Q: What does r2SCAN+rVV10 give for a free-standing (-111) film of 6 cation layers cut from monoclinic (P21/c) Hf0.5Zr0.5O2 (Hf and Zr in alternate planes, bare, doped with 2 Y for Hf and 1 O vacancy per 44 Å² cell, dopants in the outermost cation layer) (remark: not checked against measurements)?
A: The mean effective coordination number of Y is 5.45, the mean bond length of Y is 2.253 Å, the mean Bader charge of Y is 2.23 e, the shortest distance from Y to Y is 3.50 Å, the shortest distance from Y to O vacancy is 2.13 Å and the mean change in the bond vectors far from the dopants is 0.00 Å.